* Ti2OH (space group R-3m): a learned potential, Reuss's bound at 300 K, on a structure that the potential relaxed and DFT didn't Reuss bulk modulus at 300 K by a learned potential 185.7 GPa